DFT results

Q: What does DFT-r2SCAN give for YNi4In6 (P-6m2)?
A: The net magnetic moment μ is 0.00 μB per atom.

Task: estimate the DFT-HSE06 result for Ca2LaTaO6 (Pc).
Answer: net magnetic moment μ 0.00 μB per atom